We ran r²SCAN on Al3Sc (space group Pm-3m) (L12, balanced biaxial stretching of the (111) plane (equal strains), normal direction free to relax) (remark: not checked against measurements; approximate; only a few wavevectors were tested) and found that its true stress at the first instability (by a soft phonon) is 12.8 GPa and its engineering biaxial strain at the first instability is 10.7 %. We ran r²SCAN on WC (space group P-6m2) (WC-type structure, in tension along [0001], other stresses relaxed) (remark: not checked against measurements; approximate; only a few wavevectors were tested) and found that its true stress at the first instability (by a soft phonon) is 83.8 GPa and its engineering tensile strain at the first instability is 12.5 %.